As segregated at the Σ5 (210)[001] symmetric tilt grain boundary in bcc Mo, solute coverage of one atom per 0.89 nm²
functional: r²SCAN
remark: not checked against measurements
energy change on moving the solute from a substitutional site in bulk Mo to the free-surface site where cleavage leaves it: -3.28 eV

palladium at the Mo(110)//bcc Ta(110) coincidence interphase boundary, one solute per 0.63 nm² of interface, lattice-matched at 9:8 surface cells with a 19.5° twist, mismatch strain of 1.1% and 1.1% taken up by Ta
functional: r²SCAN
remark: not checked against measurements; an idealized interface, with no sites tried inside the Ta; an atom of the conductor has entered the other material
surface segregation energy E_seg^surf relative to substitution in bulk Mo, solute on the Mo fracture surface (negative if bound): -2.42 eV

Pd solute at the CSL-matched Mo(110)‖Ru(0001) interface, one solute per 1.05 nm² of interface, lattice-matched at 15:16 surface cells with a 24.7° twist, mismatch strain of 3% and 0.9% taken up by Ru
functional: r²SCAN
remark: not checked against measurements; an idealized interface, with no sites tried inside the Ru
solute energy on the Ru cleavage surface minus that on a substitutional site in bulk Mo (negative means segregation): -0.73 eV